Computed values

Compound  Space group  System  Method  Result  observed
Ta4WC5  I4/m  +4.5% uniaxial strain along [001]  PBEsol  density of states within about 0.2 eV of the Fermi level 0.371 states/eV per atom  -
Zr<sub>2</sub>MoRh<sub>3</sub>  R-3m  biaxially strained by +1.5% in the (0001) plane  PBE  volume 17.4 Å³ per atom  -
InAlP2  R3m  -  r2SCAN  theoretical band gap 1.52 eV  Al0.5In0.5P (alloy, F-43m): smallest direct gap = 2.61 eV (film, 6e+17 carriers per cm³, p-type cladding layer in laser structure, photoreflectance)
MnFe<sub>7</sub>  P2/m  -  r2SCAN  net magnetic moment 2.69 μB per atom  -
cassiterite (SnO<sub>2</sub>)  -  biaxially strained by -3% in the (001) plane  PBE0  theoretical smallest direct gap 3.401 eV  SnO2 (P42/mnm): band gap = 3.7 eV (n-type)
LaPbAlTiO<sub>6</sub>  P4<sub>2</sub>/mmc  biaxially strained by -1% in the (001) plane  HSE06  theoretical smallest direct gap 3.550 eV  -
PbSnP2  R3m  +4.5% biaxial strain in the (0001) plane  r2SCAN+D3(BJ)  energy relative to the unstrained cell 33.65 meV/atom; mean in-plane stress, positive in tension 3.656 GPa  -
Cd<sub>2</sub>Zn<sub>4</sub>S<sub>3</sub>Te<sub>3</sub>  Cm  biaxially strained by +3% in the (001) plane  r2SCAN  volume 26.4 Å³ per atom  -